Calculated properties

[r²SCAN] rhombohedral RbYO2 (R-3m, rhombohedral): distance to the next valence band = 0.00 eV
[r²SCAN] rhombohedral Li2CaHgCl6 (R3, rhombohedral): distance to the next valence band = 0.00 eV
[r²SCAN+rVV10] tetragonal Tl4TeBr2 (I-42d, tetragonal): distance to the next valence band = 0.00 eV
[r²SCAN+rVV10] triclinic C8H18N3OP (P-1, triclinic): distance to the next valence band = 0.00 eV
[r²SCAN+rVV10] orthorhombic K8Sb2Se (Immm, orthorhombic): distance to the next valence band = 0.01 eV
[r²SCAN] YSiF7 (P21/c): distance to the next valence band = 0.00 eV
[r²SCAN+rVV10] monoclinic Rb2PmDySe4 (P2/m, monoclinic): distance to the next valence band = 0.00 eV
[r²SCAN] cubic potassium silicofluoride (Fm-3m, cubic): distance to the next valence band = 0.00 eV